Simulation summary

hafnium cobalt germanide HfCoGe2 [P4/nmm] | r²SCAN | bulk modulus: 144 GPa